{"compound": "In-Ga-Zn oxide (amorphous, 2:1:3 metal atomic ratio)", "system": "hydroxyl's O at interstitial H (charge +1)", "method": "LAK with a full core hole on r²SCAN geometries", "remark": "such values missed their lab check; a learned potential made the glass; some sites include a lasting rearrangement of the glass", "onset of the O K-edge absorption (where the cross-section reaches 0.25 Mb, with 1 eV broadening, calibrated to ZnO's measured peak, mean over the 5 sites where it's bonded to 1 In, 1 Ga and 1 Zn) [eV]": 533.53, "onset of the O K-edge absorption (where the cross-section reaches 0.25 Mb, with 1 eV broadening, calibrated to ZnO's measured peak, mean over the 5 sites where it's bonded to 1 In and 2 Zn) [eV]": 533.43, "onset of the O K-edge absorption (where the cross-section reaches 0.25 Mb, with 1 eV broadening, calibrated to ZnO's measured peak, mean over the 5 sites where it's bonded to 3 Zn) [eV]": 533.78, "centroid of the O K-edge absorption (over 528 to 548 eV, with 1 eV broadening, calibrated to ZnO's measured peak, mean over 29 sites) [eV]": 539.36, "centroid of the O K-edge absorption (over 528 to 548 eV, with 1 eV broadening, calibrated to ZnO's measured peak, lowest of 29 sites) [eV]": 538.82, "centroid of the O K-edge absorption (over 528 to 548 eV, with 1 eV broadening, calibrated to ZnO's measured peak, highest of 29 sites) [eV]": 539.86}
{"compound": "In-Ga-Zn oxide (amorphous, 3:2:1 metal atomic ratio)", "system": "O atom (neighbours Ga at 1.82 Å (which has 4 O), Zn at 2.05 Å (4 O), Zn at 2.12 Å (5 O), In at 2.18 Å (5 O); 2.57 Å from the defect) at an O vacancy (charge 0; the missing O was bonded to 2 In and 1 Ga; nearest metals In at 1.7 Å, In at 1.8 Å, Ga at 2.4 Å, In at 3.0 Å and Ga at 3.4 Å), 1 eV broadening, energy scale calibrated to ZnO's measured peak", "method": "LAK with a full core hole on r²SCAN geometries", "remark": "such values missed their lab check; a learned potential made the glass", "onset of the O K-edge absorption (where the cross-section reaches 0.25 Mb) [eV]": 532.07, "centroid of the O K-edge absorption (over 528 to 548 eV) [eV]": 538.56, "peak energy of the O K-edge absorption (1st of 2 peaks) [eV]": 536.0, "peak energy of the O K-edge absorption (2nd of 2 peaks) [eV]": 545.9}
{"compound": "amorphous GaZnO_x (Ga/Zn = 5/1)", "system": "O atom (neighbours Ga at 1.84 Å (which has 4 O), Ga at 1.85 Å (4 O), Ga at 2.15 Å (5 O)), defect-free, quenched sample 1, 1 eV broadening, energy scale calibrated to ZnO's measured peak", "method": "r²SCAN with a full core hole", "remark": "such values missed their lab check; a learned potential made the glass", "onset of the O K-edge absorption (where the cross-section reaches 0.25 Mb) [eV]": 532.43, "centroid of the O K-edge absorption (over 528 to 548 eV) [eV]": 538.73, "peak energy of the O K-edge absorption (1st of 3 peaks) [eV]": 534.3, "peak energy of the O K-edge absorption (2nd of 3 peaks) [eV]": 536.6, "peak energy of the O K-edge absorption (3rd of 3 peaks) [eV]": 539.6}
{"compound": "amorphous Ga-Zn oxide (Ga:Zn = 1:1)", "system": "O atom (neighbours Ga at 1.81 Å (which has 4 O), Ga at 1.84 Å (4 O), Zn at 2.16 Å (4 O)), defect-free, quenched sample 1, 1 eV broadening, energy scale calibrated to ZnO's measured peak", "method": "LAK with a full core hole on r²SCAN geometries", "remark": "such values missed their lab check; a learned potential made the glass", "onset of the O K-edge absorption (where the cross-section reaches 0.25 Mb) [eV]": 532.10, "centroid of the O K-edge absorption (over 528 to 548 eV) [eV]": 538.61, "peak energy of the O K-edge absorption (1st of 4 peaks) [eV]": 534.9, "peak energy of the O K-edge absorption (2nd of 4 peaks) [eV]": 536.9, "peak energy of the O K-edge absorption (3rd of 4 peaks) [eV]": 544.7, "peak energy of the O K-edge absorption (4th of 4 peaks) [eV]": 546.9}
{"compound": "In-Ga-Zn oxide (amorphous, 1:4:1 metal atomic ratio)", "system": "O atom (neighbours Ga at 1.85 Å (which has 3 O), Zn at 1.95 Å (4 O), In at 2.06 Å (6 O); 3.23 Å from the defect) at an O vacancy (charge 0; the missing O was bonded to 3 Ga; nearest metals Ga at 1.4 Å, Ga at 1.6 Å, Ga at 2.1 Å, Ga at 2.8 Å and Ga at 3.4 Å), 1 eV broadening, energy scale calibrated to ZnO's measured peak", "method": "r²SCAN with half a core hole", "remark": "such values missed their lab check; a learned potential made the glass", "onset of the O K-edge absorption (where the cross-section reaches 0.25 Mb) [eV]": 531.52, "centroid of the O K-edge absorption (over 528 to 548 eV) [eV]": 539.10, "peak energy of the O K-edge absorption (1st of 4 peaks) [eV]": 536.1, "peak energy of the O K-edge absorption (2nd of 4 peaks) [eV]": 539.1, "peak energy of the O K-edge absorption (3rd of 4 peaks) [eV]": 540.7, "peak energy of the O K-edge absorption (4th of 4 peaks) [eV]": 544.3}
{"compound": "amorphous In-Ga-Zn oxide (In:Ga:Zn = 1:1:2)", "system": "O atom (neighbours Ga at 1.91 Å (which has 4 O), Ga at 1.94 Å (4 O), Zn at 1.95 Å (4 O)), defect-free, quenched sample 6, 1 eV broadening, energy scale calibrated to ZnO's measured peak", "method": "LAK with a full core hole on r²SCAN geometries", "remark": "such values missed their lab check; a learned potential made the glass", "onset of the O K-edge absorption (where the cross-section reaches 0.25 Mb) [eV]": 532.36, "centroid of the O K-edge absorption (over 528 to 548 eV) [eV]": 538.40, "peak energy of the O K-edge absorption (1st of 2 peaks) [eV]": 534.3, "peak energy of the O K-edge absorption (2nd of 2 peaks) [eV]": 542.2}
{"compound": "amorphous InZnO_x (In/Zn = 1/3)", "system": "hydroxyl's O at interstitial H (charge +1)", "method": "r²SCAN with a full core hole", "remark": "such values missed their lab check; a learned potential made the glass; some sites include a lasting rearrangement of the glass", "onset of the O K-edge absorption (where the cross-section reaches 0.25 Mb, with 1 eV broadening, calibrated to ZnO's measured peak, mean over the 8 sites where it's bonded to 1 In and 2 Zn) [eV]": 533.42, "onset of the O K-edge absorption (where the cross-section reaches 0.25 Mb, with 1 eV broadening, calibrated to ZnO's measured peak, mean over the 12 sites where it's bonded to 3 Zn) [eV]": 533.58, "centroid of the O K-edge absorption (over 528 to 548 eV, with 1 eV broadening, calibrated to ZnO's measured peak, mean over 31 sites) [eV]": 539.43, "centroid of the O K-edge absorption (over 528 to 548 eV, with 1 eV broadening, calibrated to ZnO's measured peak, lowest of 31 sites) [eV]": 538.80, "centroid of the O K-edge absorption (over 528 to 548 eV, with 1 eV broadening, calibrated to ZnO's measured peak, highest of 31 sites) [eV]": 540.07, "scatter (1σ) of the centroid of the O K-edge absorption (over 31 sites) [eV]": 0.26}
{"compound": "amorphous InGaZnO4 generated with a cooling rate of 3 K/ps", "system": "O atom (neighbours Zn at 1.97 Å (which has 4 O), Zn at 2.13 Å (5 O), In at 2.18 Å (6 O), In at 2.21 Å (5 O)), defect-free, quenched sample 8, 1 eV broadening, energy scale calibrated to ZnO's measured peak", "method": "r²SCAN with half a core hole", "remark": "such values missed their lab check; a learned potential made the glass", "onset of the O K-edge absorption (where the cross-section reaches 0.25 Mb) [eV]": 531.76, "centroid of the O K-edge absorption (over 528 to 548 eV) [eV]": 538.48, "peak energy of the O K-edge absorption (1st of 3 peaks) [eV]": 533.4, "peak energy of the O K-edge absorption (2nd of 3 peaks) [eV]": 539.5, "peak energy of the O K-edge absorption (3rd of 3 peaks) [eV]": 544.7}